Simulation summary

* a-SiBCN (8 at.% H, Si₂₈B₂₄N₅₄C₈H₁₀ supercell), reaction Si-N + NH3 → Si-NH2 + H-N of one molecule with one Si-N bond, one bond chosen as representative, 1.75 Å long, coordination 4 N at the attacked Si and 3 Si at the leaving N, angles to the bond at that N 99° and 125°: rev-vdW-DF2 on r²SCAN+rVV10 geometries (remark: not checked against measurements; the glass is a bond-switching model; this glass's gap and easiest reactions may be those of defects) energy of the unreacted molecule adjacent to the bond vs. the isolated molecule and guest-free glass -0.64 eV
* Al in place of Zr paired with a vacancy of O at the 180° domain wall on (100) in polar orthorhombic (Pca21) ZrO2, with the tetragonal pattern reversed and the polar layers in register, charge +1, defect at (0, 0, 0) and (0.25, -0.25, 0.25) of the non-polar parent's cell, 3-fold O site, one defect per 51 Å² of wall, wall moving with oxygen crossing the cation plane: LDA on r²SCAN+rVV10 geometries (remark: not checked against measurements; the defect changes its form as the wall passes; a layer can be half reversed, so the wall's places are only nominal; uncorrected for its images' field, which can attract the wall) Ea for domain-wall motion past the defect (overall, easy direction) 0.986 eV, overall energy barrier for the domain wall to pass the defect, harder direction 1.332 eV
* rutile TiO₂, (111) epilayer, in-plane strain ε∥ = +2%, space group C2, rutile prototype axes a ≤ b: r²SCAN+rVV10 (remark: this method missed its lab check; functionals give different space groups; r2SCAN+rVV10 missed a lab check of how strain shifts anatase's soft mode; undoped rutile TiO2 comes out much too soft) frequency of the soft mode polarized along a 73 cm^-1, frequency of the soft mode polarized along b 73 cm^-1, soft phonon frequency for polarization along c 73 cm^-1, fractional soft-mode contribution to ε_ion along a 0.36, relative contribution of the soft mode to the lattice dielectric constant along b 0.36, c-axis soft-mode contribution normalized to the c-axis ionic dielectric constant 0.20
* TiN(100) (clean surface), reaction MoCl5 → MoCl4* + Cl* at a full inhibitor layer of hexanethiol (bound by HexSH → C6H13S* + ½ H2; 5.6 per nm²), less one molecule per cell,, in-plane cell area 1.78 nm², pressure of the gas 10 Pa: transition-state theory on optB88-vdW//r²SCAN+rVV10 (remark: not checked against measurements; from a constrained structure, not a true saddle; the inhibitors move aside, over an unknown barrier; the top may be a constrained point on the way into the layer; with estimated vibrations) log10 of the reaction probability at 400 °C -1.8
* the gas-phase reaction WO2F2 → WO2F + F: a collision-limit estimate on PBE0-D3(BJ) with Lindemann falloff (remark: not checked against measurements) lg(k_upper / s⁻¹) at 300 °C, 100 Pa of N₂ -35.1
* the reaction Ru(C2H5)* + O* → Ru(CH3CH)* + OH* on Ru(0001): RPBE//rev-vdW-DF2 (remark: this method puts whole depositions too far uphill) reaction energy with each species adsorbed separately 0.82 eV
* bare Si(001)-2×1 surface, reaction GeH3CH3(g) → GeH2CH3* + H* (dissociative adsorption) at neighbouring atoms of two dimers in one row (bare Si and bare Si), lateral cell area of 2.36 nm²: r²SCAN+rVV10 (remark: other bonds change too; the product isn't quite the equation's) change in the product's energy relative to the separated reactants on including ZPE 0.02 eV
* CHCHCHCHC(ads) → CCHCHCHC(ads) + H(ads) on the Rh(111) surface: harmonic transition-state theory on optB88-vdW//rev-vdW-DF2 (remark: the same calculation in rev-vdW-DF2 missed its lab check on barriers) log10 k_fwd (s⁻¹) at 200 °C 10.2, log10 k_fwd (s⁻¹) at 300 °C 10.8, log10 k_fwd (s⁻¹) at 400 °C 11.3, lg(k_rev/s⁻¹) at 300 °C, site-normalised, unit coverages 7.5